compound & case & theory & remark & log₁₀ of the second-order rate constant (cm³ molecule⁻¹ s⁻¹) in the infinite-pressure limit at 100 °C & log₁₀ of the second-order rate constant (cm³ molecule⁻¹ s⁻¹) in the infinite-pressure limit at 200 °C & log₁₀ of the second-order rate constant (cm³ molecule⁻¹ s⁻¹) in the infinite-pressure limit at 300 °C & log₁₀ of the second-order rate constant (cm³ molecule⁻¹ s⁻¹) in the infinite-pressure limit at 400 °C \\
\hline
the gas-phase reaction Al(CH3)3 + cyclo[OSiH2OSiH2] → Al(OSiH2OSiH2CH3)(CH3)2 & second reactant: a molecular model of a siloxane ring of two Si; surface modeled: silica & transition-state theory with Eckart tunneling on PBE0-D3(BJ)//ωB97X-D3(BJ) & not checked against measurements; overstated, as the saddle lies below the reactants & -9.5 & -9.4 & -9.6 & -10.1 \\
gas-phase silylation Ru(C2H5)Cp(CO)2 + SiH4 → Ru(C2H5)(SiH3)(CO)2 + CpH & - & transition-state theory with Eckart tunneling on PW6B95-D3(BJ)//ωB97X-D3(BJ) & not checked against measurements & -39.1 & -33.8 & -30.2 & -27.6 \\
gas-phase silylation MoH2Cp2 + Si2H6 → MoH(SiH3)Cp2 + SiH4 & - & transition-state theory with Eckart tunneling on r²SCAN-D4//ωB97X-D3(BJ) & not checked against measurements; a lower saddle may exist & -37.1 & -32.2 & -29.1 & -26.8 \\
ligand-exchange pathway from SiH2I2 + Al(C2H5)3 to SiHI2CH2CH3 + AlH(C2H5)2 in the gas phase & - & transition-state theory with Eckart tunneling on r²SCAN-D4//ωB97X-D3(BJ) & not checked against measurements & -23.3 & -21.9 & -20.9 & -20.2 \\
gas-phase protolysis Cu(acac)2 + HI → Cu(acac)I + Hacac & Hacac: acetylacetone (enol), acac: acetylacetonate & transition-state theory with Eckart tunneling on PBE0-D3(BJ)//ωB97X-D3(BJ) & the same calculation in ωB97M-V missed its lab check on rates; overstated, as the saddle lies below the reactants & -12.5 & -12.8 & -13.0 & -13.1 \\
ligand-exchange pathway from NbF5 + SiH2Cl2 to NbClF4 + SiH2ClF in the gas phase & - & transition-state theory with Eckart tunneling on r²SCAN-D4//ωB97X-D3(BJ) & not checked against measurements & -20.7 & -19.4 & -18.5 & -17.9 \\
the gas-phase reaction CH3CH2SH + SiCl(OSiH3)3 → HCl + Si(OSiH3)3(SCH2CH3) & second reactant: a molecular model of a chloride; surface modeled: silica & transition-state theory with Eckart tunneling on PBE0-D3(BJ)//ωB97X-D3(BJ) & not checked against measurements & -30.7 & -27.8 & -25.9 & -24.5 \\
gas-phase protolysis Ru(EtCp)(dmpd) + HI → Ru(EtCp)I + Hdmpd & Hdmpd: 2,4-dimethyl-1,3-pentadiene, dmpd: 2,4-dimethylpentadienyl & transition-state theory with Eckart tunneling on ωB97M-V//ωB97X-D3(BJ) & this method missed its lab check on rates; a far lower saddle may exist & -17.1 & -15.9 & -15.6 & -15.3 \\
the gas-phase reaction HfCl4 + cyclo[NHSiH2NHSiH2] → Hf(NHSiH2NHSiH2Cl)Cl3 & second reactant: a molecular model of a silazane ring of two Si; surface modeled: silicon nitride & transition-state theory with Eckart tunneling on PBE0-D3(BJ)//ωB97X-D3(BJ) & not checked against measurements; a structure keeps a stray imaginary mode; overstated, as the saddle lies below the reactants & -11.6 & -12.3 & -12.7 & -13.0 \\
gas-phase addition pathway from WOF4 + N2H4 to W(NH2NH)(OH)F4 & - & transition-state theory with Eckart tunneling on PW6B95-D3(BJ)//ωB97X-D3(BJ) & not checked against measurements; may be far slower at low pressure & -19.8 & -18.9 & -18.3 & -17.7 \\
gas-phase reaction HfI4 + Si(NH2)(OSiH3)3 → Hf(NHSi(OSiH3)3)I3 + HI & second reactant: a molecular model of an amino group on oxide; surface modeled: silicon oxynitride & transition-state theory with Eckart tunneling on PBE0-D3(BJ)//ωB97X-D3(BJ) & not checked against measurements; the pair has a much lower bound form, so the molecule may stay on the site instead; another of the model's groups binds in the highest saddle, which may lie too low & -19.9 & -19.3 & -18.9 & -18.6 \\
gas-phase oxidative-addition pathway from Co(CO)2(NO) + H2O to CoH(OH)(CO)2(NO) & - & transition-state theory with Eckart tunneling on PBE0-D3(BJ)//ωB97X-D3(BJ) & the same calculation in ωB97M-V missed its lab check on rates; spin-contaminated; may be far slower at low pressure & -33.9 & -29.5 & -26.6 & -24.5 \\
the gas-phase oxidative addition Rh(acac)(CO) + NH3 → RhH(acac)(NH2)(CO) & acac: acetylacetonate & transition-state theory with Eckart tunneling on r²SCAN-D4//ωB97X-D3(BJ) & the same calculation in ωB97M-V missed its lab check on rates; may be far slower at low pressure; the pair may be trapped as a complex & -10.0 & -10.7 & -11.2 & -11.4 \\
the gas-phase silylation SiF4 + Si2H6 → SiH3SiF3 + SiH3F & - & transition-state theory with Eckart tunneling on CCSD(T)//ωB97X-D3(BJ) & not checked against measurements & -50.6 & -42.8 & -37.7 & -34.1 \\
gas-phase abstraction Pt(acac)2 + H → Pt(CH3C(O)CHC(CH2)O)(acac) + H2 & acac: acetylacetonate & transition-state theory with Eckart tunneling on PW6B95-D3(BJ)//ωB97X-D3(BJ) & not checked against measurements & -12.8 & -12.3 & -11.9 & -11.6 \\
reaction TiCl4(g) + Si2H6(g) → Ti(SiH3)Cl3(g) + SiH3Cl(g) & - & transition-state theory with Eckart tunneling on ωB97M-V//ωB97X-D3(BJ) & not checked against measurements & -38.0 & -32.9 & -29.6 & -27.2 \\
protonolysis reaction HfCl4(g) + N2H4(g) → Hf(NH2NH)Cl3(g) + HCl(g) & - & transition-state theory with Eckart tunneling on PBE0-D3(BJ)//ωB97X-D3(BJ) & the same calculation in ωB97M-V missed its lab check on rates & -15.8 & -15.4 & -15.1 & -14.8 \\
ligand-exchange pathway from TaCl5 + SiH2Cl2 to TaHCl4 + SiHCl3 in the gas phase & - & transition-state theory with Eckart tunneling on CCSD(T)//ωB97X-D3(BJ) & not checked against measurements; its basis overbinds saddles with such heavy atoms, so the barrier is probably too low & -25.0 & -22.9 & -21.5 & -20.5 \\
gas-phase reaction Hf(CH3)2Cp2 + SiCl(OSiH3)3 → Hf(CH3)Cp2Cl + Si(CH3)(OSiH3)3 & second reactant: a molecular model of a chloride; surface modeled: silica & transition-state theory with Eckart tunneling on PBE0-D3(BJ)//ωB97X-D3(BJ) & not checked against measurements; part of the path wasn't followed, so the barrier may be higher & -33.0 & -29.9 & -27.8 & -26.4 \\
gas-phase oxidative addition Mo(CH2CHCH2)Cp(CO) + CH3OH → MoH(CH2CHCH2)(CH3O)Cp(CO) & - & transition-state theory with Eckart tunneling on PW6B95-D3(BJ)//ωB97X-D3(BJ) & the same calculation in ωB97M-V missed its lab check on rates; part of the path wasn't followed, so the barrier may be higher; may be far slower at low pressure & -17.1 & -16.7 & -16.4 & -16.2 \\
the gas-phase oxidative addition Rh(CH2CHCH2)(CO)2 + H2 → RhH2(CH2CHCH2)(CO)2 & - & transition-state theory with Eckart tunneling on ωB97M-V//ωB97X-D3(BJ) & this method missed its lab check on rates; may be far slower at low pressure & -18.3 & -16.9 & -16.1 & -15.4 \\
the gas-phase ligand exchange GeH4 + SiH3N(CH3)2 → GeH3N(CH3)2 + SiH4 & - & transition-state theory with Eckart tunneling on r²SCAN-D4//ωB97X-D3(BJ) & not checked against measurements & -32.7 & -28.7 & -26.1 & -24.2 \\
gas-phase reaction Al(CH3CH(CH3)O)(CH3)2 + cyclo[NHSiH2NHSiH2] → Al(cyclo[NSiH2NHSiH2])(CH3)2 + CH3CH(CH3)OH & second reactant: a molecular model of a silazane ring of two Si; surface modeled: silicon nitride & transition-state theory with Eckart tunneling on PW6B95-D3(BJ)//ωB97X-D3(BJ) & not checked against measurements; a structure keeps a stray imaginary mode; overstated, as the saddle lies below the reactants & -13.0 & -12.9 & -13.3 & -13.6 \\
gas-phase reaction HfCl4 + cyclo[NHSiH2NHSiH2] → Hf(cyclo[NSiH2NHSiH2])Cl3 + HCl & second reactant: a molecular model of a silazane ring of two Si; surface modeled: silicon nitride & transition-state theory with Eckart tunneling on ωB97M-V//ωB97X-D3(BJ) & not checked against measurements; a structure keeps a stray imaginary mode & -21.0 & -19.6 & -18.7 & -18.1 \\